Q: What does TM give for a Cl atom occupying a Se lattice site (Cl_Se) (site 2 of 2) in La₄SbSe₃ (Pmmm, orthorhombic) (sublattice concentration 1/12) (remark: doubtful: it includes the strain energy of another functional's geometry)?
A: The substitution energy E_sub is 0.7 eV.

Q: What does MACE-MPA-0+D3(BJ) (machine-learned potential) give for a Br atom occupying a Se lattice site (Br_Se) in Sb₄S₂SeTe₃ (P1, triclinic) (sublattice concentration 1/4)?
A: The substitution energy E_sub is -0.4 eV.

Q: What does PET-MAD-S 1.6 (machine-learned potential) give for Sn substituting for Sb (site 2 of 2) in Ga2PSb (P3m1) (1 in 8)?
A: The substitution energy E_sub is 0.9 eV.

Q: What does WC give for a Zr atom occupying a Ta lattice site (Zr_Ta) (site 2 of 4) in Ta₄Nb₄AsP₇ (Cm, monoclinic) (sublattice concentration 1/8) (remark: doubtful: it includes the strain energy of another functional's geometry)?
A: The substitution energy E_sub is -0.4 eV.

Task: estimate the r2SCAN+rVV10 result for an In atom occupying a Pd lattice site (In_Pd) in PdSnF₆ (P-31c, trigonal) (sublattice concentration 1/6).
Answer: substitution energy E_sub -5.8 eV

Q: What does r2SCAN+rVV10 give for a Sb atom occupying a Te lattice site (Sb_Te) (site 1 of 3) in Mo₂V₂S₅Te₃ (P3m1, trigonal) (sublattice concentration 1/9)?
A: The substitution energy E_sub is 0.8 eV.

Task: estimate the r2SCAN+D3(BJ)-ATM result for a Br atom occupying a Se lattice site (Br_Se) in Cu₃AsSe₄ (P-43m, cubic) (sublattice concentration 1/16) (remark: doubtful: it includes the strain energy of another functional's geometry).
Answer: substitution energy E_sub -0.5 eV

Q: What does HSE06 give for a Sb atom occupying an Ir lattice site (Sb_Ir) in arsenopyrite-type iridium pernitride (sublattice concentration 1/16) (remark: doubtful: it includes the strain energy of another functional's geometry)?
A: The substitution energy E_sub is 1.8 eV.

Q: What does HSE06 give for a S atom occupying an O lattice site (S_O) in H₄CrO₂Cl₂ (C2/m, monoclinic) (sublattice concentration 1/6) (remark: not the ground state; doubtful: it includes the strain energy of another functional's geometry)?
A: The substitution energy E_sub is 3.3 eV.

Q: What does PBEsol+D3(BJ) give for a Mg atom occupying an Al lattice site (Mg_Al) (site 1 of 3) in GaAl₅As₄Sb₂ (P2, monoclinic) (sublattice concentration 1/10) (remark: doubtful: it includes the strain energy of another functional's geometry)?
A: The substitution energy E_sub is 0.5 eV.

Q: What does HSE06+D3(BJ) give for a Mn atom occupying an In lattice site (Mn_In) (site 2 of 2) in diindium pentatelluride (In₂Te₅) (P1, triclinic) (sublattice concentration 1/8) (remark: doubtful: it includes the strain energy of another functional's geometry)?
A: The substitution energy E_sub is 0.0 eV.

Q: What does MS-PBEl give for Sb substituting for Si in W2Mo4C5Si (P3m1) (1 in 4) (remark: doubtful: it includes the strain energy of another functional's geometry)?
A: The substitution energy E_sub is 2.2 eV.

Task: estimate the HSE06 result for a Hg atom occupying a Ga lattice site (Hg_Ga) in Mg₃Ga (Pmmn, orthorhombic) (sublattice concentration 1/8).
Answer: substitution energy E_sub -0.4 eV

Task: estimate the r2SCAN+D3(BJ) result for a Si atom occupying a N lattice site (Si_N) (6-fold site) in wurtsalt ZnZrN₂ (sublattice concentration 1/18).
Answer: substitution energy E_sub 4.3 eV

Task: estimate the r2SCAN+rVV10 result for an O atom occupying a F lattice site (O_F) (site 3 of 3) in K₃Ni₂F₇ (I4/mmm, tetragonal) (sublattice concentration 1/14) (remark: not the ground state).
Answer: substitution energy E_sub 3.1 eV

Task: estimate the r²SCAN result for a Na atom occupying a Sr lattice site (Na_Sr) (12-fold site) in Ruddlesden–Popper Sr₃Ti₂O₇ (I4/mmm, tetragonal) (sublattice concentration 1/6).
Answer: substitution energy E_sub 5.0 eV